Calculated properties

According to GFN1-xTB (tight binding), rock-salt TiC (Fm-3m) (+3% biaxial strain in the (111) plane) has a lowest optical phonon frequency at Γ (imaginary shown as negative) of 326.8 cm⁻¹.
At the GGA-PBEsol level, orthorhombic KScZr2O6 (Amm2, #38) (remark: doubtful: it includes the strain energy of another functional's geometry) shows a ΔH_f of -3.27 eV atom⁻¹.
According to GGA-PBE, TiTaAl2 (P4/mmm) has a mean atomic volume of 16.4 Å^3/atom.
According to LDA, Sn2MgO3 (P4/nmm) has a calculated smallest direct gap of 1.328 eV.
According to GGA-PBEsol, Ba2VNbO6 (P4/mmm) (+1.5% uniaxial strain along [001]) has a mean atomic volume of 13.1 Å^3/atom.
At the GGA-PBE level, Cu3Au-type Pt3Sn shows a C44 of 67.67 GPa, a Hill-averaged Poisson ratio of 0.363, a longitudinal wave velocity of the polycrystalline aggregate of 3.997 km/s, a v_t (polycrystal) of 1.851 km/s and an elastic Debye temperature θ_D of 242.7 K.
According to PBE+D4, rhombohedral ordered AlP0.5As0.5 (R3m, #160) has a mean atomic volume of 21.5 Å^3/atom.
At the GGA-PBE level, cubic ordered Al0.75In0.25As (P-43m, #215) shows a calculated electronic band gap of 1.15 eV.
At the GGA-PBEsol level, orthorhombic Mo2TiNbN4 (Pmmm, #47) shows a DOS near E_F (about ±0.2 eV) of 0.586 states/eV per atom.
At the GGA-PBE level, cubic ZnTiPt2 (Fm-3m, #225) shows a ΔH_f of -0.74 eV atom⁻¹.
According to GGA-PBEsol, orthorhombic Fe3Co5 (Amm2, #38) (remark: doubtful) has a spin polarization near the Fermi level of -49.69 %.
According to GFN1-xTB (tight binding), In4AlGa3N7As (Pm) has a mean atomic volume of 15.8 Å^3/atom.
According to PBE+D3(BJ), monoclinic InAlS3 (Cm, #8) has a mean atomic volume of 20.6 Å^3/atom.
At the GGA-PBEsol level, trigonal Pb6SeTe5 (P-3m1, #164) (-1% uniaxial strain along [11-20]) shows a mean atomic volume of 32.5 Å^3/atom.
According to GGA-PBEsol, orthorhombic Ni2AuSn (Cmcm, #63) (+1.2% uniaxial strain along [100]) has a distance from Sn to its farthest first-shell neighbor of 3.083 Å and an average transverse strain of -0.530 %.
At the GGA-PBE level, rhombohedral Mg2PCl (R3m, #160) shows a mean atomic volume of 26.0 Å^3/atom.
At the SevenNet-0 (machine-learned potential) level, cubic Y2C3 (yttrium sesquicarbide) (I-43d, #220) (+1.5% biaxial strain in the (001) plane) shows a mean atomic volume of 14.4 Å^3/atom.
According to LDA, LiNbNCl (P-6m2) (+2.4% biaxial strain in the (0001) plane) has a calculated electronic band gap of 0.00 eV.
At the GGA-PBE level, Sc3InN4 (Cmmm) (+1.2% biaxial strain in the (001) plane) shows an average electron effective mass of 0.30 m0.
According to PBE+D3(BJ), rhombohedral InSbSe3 (R3m, #160) has a mean atomic volume of 25.7 Å^3/atom.
According to GGA-PBEsol, orthorhombic NbReP (Pnma, #62) (remark: doubtful: it includes the strain energy of another functional's geometry) has a ΔH_f of -0.59 eV atom⁻¹.
At the LAK level, tetragonal GaAl2 (I4/mmm, #139) shows a DOS near E_F (about ±0.2 eV) of 0.362 states/eV per atom.
At the GGA-PBEsol level, Ge3Si11 (Imm2) (+1.5% uniaxial strain along [100]) shows a mean atomic volume of 20.7 Å^3/atom.
At the LDA level, a two-dimensional crystal of GeSe (germanium monoselenide) (+2.25% biaxial strain in its plane) shows a strain energy per atom of 5.273 meV per atom and a mean in-plane stress (σ_xx + σ_yy)/2 (negative in compression) of 0.893 N/m.
At the r²SCAN level, tetragonal ordered Ba0.5Sr0.5PbO3 (P4/mmm, #123) shows a DOS near E_F (about ±0.2 eV) of 0.173 states/eV per atom.
According to PW91+U, rhombohedral SrZnSn2O6 (R3, #146) (on the lattice of ZnCdSn2O6) has an average electron effective mass of 0.25 m0.
According to r²SCAN, SnCdO2 (P4mm) has a DOS near E_F (about ±0.4 eV) of 0.291 states/eV per atom.
According to GGA-PBE, Ru2Co2Cu3Al7 (P4mm) (at 3 GPa) has a DOS near E_F (about ±0.4 eV) of 0.390 states/eV per atom and a spin polarization near the Fermi level of 0.10 %.
At the GGA-PBE level, orthorhombic Co2PtNi (Pmmm, #47) (remark: without LO-TO splitting) shows a maximum zone-center phonon frequency (no LO-TO splitting) of 238 cm⁻¹.
At the GGA-PBE level, hexagonal AuCu3Sn4 (P-6m2, #187) (+3.6% shear strain between [1-100] and [0001]) shows a calculated electronic band gap of 0.00 eV.
At the PET-OMat-S (machine-learned potential) level, orthorhombic SmLaRh2Cu2 (Imm2, #44) shows a ΔH_f of -0.49 eV atom⁻¹.
At the PET-OMAD-S (machine-learned potential) level, monoclinic ordered Mg0.25Cd0.25Zn0.5O (Pm, #6) (+1.2% uniaxial strain along [010]) shows a strain energy per atom of 0.538 meV per atom and an applied uniaxial stress (σ > 0 for tension) of 1.102 GPa.